First-principles data

When a defect pair of C replacing O and Sn replacing In in cubic In2O3 is calculated with HSE06 (remark: C_O–Sn_In(+5) may not be converged), the transition level above valence band (+5/+2) is 2.18 eV and the transition level below conduction band (+5/+2) is 0.43 eV.
When the F vacancy in TmMoO4F (C2/m, #12) is calculated with r²SCAN with HSE06 band edges (remark: further charges may be stable; 4f levels left out), the transition level above valence band (+1/0) is 3.56 eV and the transition level below conduction band (+1/0) is 1.65 eV.
When I replacing Se in RhPSe (P2_13, #198) is calculated with HSE06 (remark: further charges may be stable), the transition level above valence band (+1/0) is 1.83 eV and the transition level below conduction band (+1/0) is 0.02 eV.
We ran r²SCAN with HSE06 band edges on Li replacing Zn in petedunnite (CaZnSi2O6) (remark: further charges may be stable) and found that its transition level above valence band (0/-1) is 1.32 eV and its transition level below conduction band (0/-1) is 4.85 eV.